Simulation summary

Zn7HgSe6Te2 (Amm2); PBE+D3 (remark: doubtful: the cell isn't fully relaxed); electron effective mass: 0.07 m₀
2H-aluminum phosphide, P = 1.5 GPa; PBE+D3; volume per atom: 20.2 Å³ per atom
tantalum vanadium selenide TaVSe5 (Pm), P = 2 GPa; DFT (PBE); electronic density of states near the Fermi level (within about 0.2 eV): 0.593 states/eV per atom; spin polarization near the Fermi level: 27.93 %; maximum local spin moment: 0.770 μB
Mg2AsI (R3m); DFT (PBEsol) (remark: without LO-TO splitting); highest phonon wavenumber at q = 0 (without LO–TO splitting): 344 cm⁻¹